Calculated properties

MS1 predicts that Nb (space group Im-3m) (+3.6% shear strain between [110] and [001]) (remark: doubtful: the k-mesh, or the interpolation on it, may be too coarse) has a strain energy Es of 1.394 meV/atom and a shear component of the stress tensor of 0.559 GPa.